compound & system & functional & remark & initial-state Bader charge of Hf (no core hole) [e] & final-state Bader charge of Hf, including the core-hole charge [e] \\
\hline
clean m-HfO2(001) & surface Hf atom (bonded to 6 O, and to O of the adsorbate; 1.0 Å below the adsorbate-free surface's top heavy atom) beside reacted Si(OEt)4 (split into C6H15O3Si (on Hf and O) and C2H5O (on Hf)), adsorption density 0.95 nm⁻² & r²SCAN on r²SCAN+rVV10 geometries & the surface is metastable, as it has a lower form; other products may be lower & 2.62 & 2.76 \\